Simulation summary

crystal	symmetry	method	result
elpasolite-type Rb₂NaAlF₆	-	GGA-PBE	total magnetic moment per atom 0.0 μB per atom
Th₂TiGeO₈	I-4m2, No. 119	r²SCAN	cell volume per atom 15 A^3/atom
Mg₂HgZnPo₄	I-42m, No. 121	r²SCAN+rVV10	enthalpy of formation -0.4 eV/atom
V₂BAs	P6₃/mmc, No. 194	GGA-PBE	total magnetic moment per atom 0.0 μB per atom